Simulation summary

* gaseous P(SMe)3, name: tris(methanethiolato)phosphine: binary-encounter-Bethe (BEB) theory on Hartree-Fock orbitals with an ωB97M-V threshold (remark: this method missed its lab check) maximum of the total ionization cross section σ_ion(E) for electron collisions 23.1 Å²
* gaseous MoCpH(CO), name: carbonyl(cyclopentadienyl)hydridomolybdenum: binary-encounter-Bethe (BEB) theory on G0W0 levels//ωB97X-D3(BJ) (remark: not checked against measurements) maximum of the total ionization cross section σ_ion(E) for electron collisions 22.9 Å², energy of the electron-impact ionisation cross-section maximum 70 eV
* gaseous SiMe(vinyl), name: methyl(vinyl)silicon: binary-encounter-Bethe (BEB) theory on Hartree-Fock orbitals with an ωB97M-V threshold (remark: this method missed its lab check) maximum of the total ionization cross section σ_ion(E) for electron collisions 11.7 Å²
* gaseous AlMe(NMe2), name: (dimethylamido)(methyl)aluminium: binary-encounter-Bethe (BEB) theory on G0W0 levels//ωB97X-D3(BJ) (remark: this method missed its lab check) maximum of the total ionization cross section σ_ion(E) for electron collisions 15.6 Å²
* gaseous AsH2(NHMe), name: (methylamino)arsine: binary-encounter-Bethe (BEB) theory on G0W0 levels//ωB97X-D3(BJ) (remark: this method missed its lab check) maximum of the total ionization cross section σ_ion(E) for electron collisions 10.6 Å²
* gaseous SiCl3(OiPr), name: trichloro(isopropoxy)silane: binary-encounter-Bethe (BEB) theory on Hartree-Fock orbitals with an ωB97M-V threshold (remark: this method missed its lab check) maximum of the total ionization cross section σ_ion(E) for electron collisions 19.9 Å²
* gaseous SiMe(OEt)2, name: diethoxo(methyl)silicon: binary-encounter-Bethe (BEB) theory on G0W0 levels//ωB97X-D3(BJ) (remark: this method missed its lab check) maximum of the total ionization cross section σ_ion(E) for electron collisions 21.6 Å²
* gaseous Zr(OMe)4(OMe2), name: (dimethyl ether)tetramethoxozirconium: binary-encounter-Bethe (BEB) theory on Hartree-Fock orbitals with an ωB97M-V threshold (remark: not checked against measurements) maximum of the total ionization cross section σ_ion(E) for electron collisions 28.7 Å², energy of the electron-impact ionisation cross-section maximum 84 eV
* gaseous SI2, name: sulfur diiodide: binary-encounter-Bethe (BEB) theory on G0W0 levels//ωB97X-D3(BJ) (remark: this method missed its lab check) maximum of the total ionization cross section σ_ion(E) for electron collisions 15.0 Å²
* gaseous SnF2Br2, name: dibromodifluorotin: binary-encounter-Bethe (BEB) theory on G0W0 levels//ωB97X-D3(BJ) (remark: this method missed its lab check) maximum of the total ionization cross section σ_ion(E) for electron collisions 12.8 Å²
* gaseous TeH(OtBu), name: (tert-butoxo)hydridotellurium: binary-encounter-Bethe (BEB) theory on G0W0 levels//ωB97X-D3(BJ) (remark: this method missed its lab check) maximum of the total ionization cross section σ_ion(E) for electron collisions 19.1 Å²
* gaseous ZrCpBr3, name: tribromo(cyclopentadienyl)zirconium: binary-encounter-Bethe (BEB) theory on G0W0 levels//ωB97X-D3(BJ) (remark: not checked against measurements) maximum of the total ionization cross section σ_ion(E) for electron collisions 28.8 Å², energy of the electron-impact ionisation cross-section maximum 66 eV
* gaseous MoCl5(thf), name: pentachloro(tetrahydrofuran)molybdenum: binary-encounter-Bethe (BEB) theory on Hartree-Fock orbitals with an ωB97M-V threshold (remark: not checked against measurements; its ionization threshold is unsure) maximum of the total ionization cross section σ_ion(E) for electron collisions 29.6 Å², energy of the electron-impact ionisation cross-section maximum 76 eV
* gaseous InCl(NMe2), name: chloro(dimethylamido)indium: binary-encounter-Bethe (BEB) theory on Hartree-Fock orbitals with an ωB97M-V threshold (remark: this method missed its lab check) maximum of the total ionization cross section σ_ion(E) for electron collisions 15.0 Å²
* gaseous GaCl3(CO), name: carbonyltrichlorogallium: binary-encounter-Bethe (BEB) theory on G0W0 levels//ωB97X-D3(BJ) (remark: this method missed its lab check) maximum of the total ionization cross section σ_ion(E) for electron collisions 15.1 Å²
* gaseous PMe2(NEt2), name: (diethylamino)dimethylphosphine: binary-encounter-Bethe (BEB) theory on Hartree-Fock orbitals with an ωB97M-V threshold (remark: this method missed its lab check) maximum of the total ionization cross section σ_ion(E) for electron collisions 22.4 Å²
* gaseous BH2(OH2), name: aquadihydridoboron: binary-encounter-Bethe (BEB) theory on G0W0 levels//ωB97X-D3(BJ) (remark: this method missed its lab check) maximum of the total ionization cross section σ_ion(E) for electron collisions 6.02 Å²
* gaseous As(vinyl)3, name: trivinylarsine: binary-encounter-Bethe (BEB) theory on Hartree-Fock orbitals with an ωB97M-V threshold (remark: this method missed its lab check) maximum of the total ionization cross section σ_ion(E) for electron collisions 18.3 Å²
* gaseous PO2Cl, name: chlorodioxophosphorus: binary-encounter-Bethe (BEB) theory on Hartree-Fock orbitals with an ωB97M-V threshold (remark: this method missed its lab check) maximum of the total ionization cross section σ_ion(E) for electron collisions 7.40 Å²
* gaseous SiI(OMe), name: iodo(methoxo)silicon: binary-encounter-Bethe (BEB) theory on Hartree-Fock orbitals with an ωB97M-V threshold (remark: this method missed its lab check) maximum of the total ionization cross section σ_ion(E) for electron collisions 12.6 Å²
* gaseous InMe2(CH2tBu), name: dimethyl(neopentyl)indium: binary-encounter-Bethe (BEB) theory on G0W0 levels//ωB97X-D3(BJ) (remark: this method missed its lab check) maximum of the total ionization cross section σ_ion(E) for electron collisions 26.4 Å²
* gaseous GeCl3(NMe2), name: trichloro(dimethylamino)germane: binary-encounter-Bethe (BEB) theory on G0W0 levels//ωB97X-D3(BJ) (remark: this method missed its lab check) maximum of the total ionization cross section σ_ion(E) for electron collisions 21.2 Å²
* gaseous SbMe2(OiPr), name: isopropoxodimethylantimony: binary-encounter-Bethe (BEB) theory on G0W0 levels//ωB97X-D3(BJ) (remark: this method missed its lab check) maximum of the total ionization cross section σ_ion(E) for electron collisions 22.0 Å²
* gaseous Se(SMe)2, name: bis(methanethiolato)selenium: binary-encounter-Bethe (BEB) theory on Hartree-Fock orbitals with an ωB97M-V threshold (remark: this method missed its lab check) maximum of the total ionization cross section σ_ion(E) for electron collisions 17.2 Å²